formula & space group & case & method & remark & result \\
\hline
Si$_3$TiV$_4$ & I4/mcm & -3% biaxial strain in the (001) plane & DFT (LDA) & doubtful: the average over energy may be far from the value at the Fermi level itself, and can even change the other way & mean density of states in a window of roughly ±0.4 eV centred on E$_F$ 0.869 states/eV per atom \\
HgMg$_5$S$_3$Te$_3$ & P3m1 & - & PET-MAD-S 1.6 (machine-learned potential) & - & softest optical mode frequency at q = 0 (negative if unstable) 22.27 cm⁻¹ \\
CO$_6$SiSr$_2$ & R32 & - & DFT-PBE & - & softest optical mode frequency at q = 0 (negative if unstable) 81.74 cm⁻¹ \\
Cu$_3$Fe & P4/mmm & - & PET-OMat-S (machine-learned potential) & - & ΔE$_f$ 0.08 eV per atom \\